Calculated properties

Formula, Space group, Case, expt., Method, Remark, Calculated band gap [eV]
rutile-type zinc(II) fluoride, -, at 2.5 GPa, ZnF2 (P42/mnm) at ambient pressure: band gap = 7.0 eV, GGA-PBEsol, -, 3.45
trigonal potassium aluminium molybdate, "P3̄m1, #164", at 4.5 GPa, -, r²SCAN, -, 4.32
trigonal SiGe₇, "P3m1, #156", -3% axial strain in the [0001] direction, -, GFN1-xTB (tight binding), -, 0.00
trigonal MgZn₃S₂Se₂, "P3m1, #156", +1% axial strain in the [11̄00] direction, -, GGA-PBEsol, -, 1.44
orthorhombic LaAs₃O₉, "C222₁, #20", -, -, PBE0@PBE, -, 5.72
β-tin difluoride, -, -, -, r²SCAN, -, 3.60
trigonal GeBi₄Te₇, "P3̄m1, #164", at 6 GPa, GeBi4Te7 (P-3m1) at ambient pressure: band gap = 0.22 eV (0 K), HSE06@PBE, "doubtful: the step to a band edge, which was taken from another method's bands, may not hold here", 0.47
PbTiO3, Amm2, -, -, GW (G₀W₀@PBE), -, 3.99